DFT results

Task: estimate the r2SCAN ΔSCF on r2SCAN+rVV10 geometries result for a surface Hf atom (bonded to 6 O, and to 2 C of the adsorbate; 1.1 Å below the adsorbate-free surface's top heavy atom) beside intact adsorbed C2H4 on bare monoclinic-phase HfO2 (-111) substrate (surface concentration Γ = 0.76 nm⁻²) (remark: its lab check passed, but had no case like this; its calibration, in a metal, may not carry over; less sure for a transition metal in a compound).
Answer: Hf 4f7/2 binding energy (referenced to the vacuum level of the adsorbate-free surface, calibrated to one measured line) 21.88 eV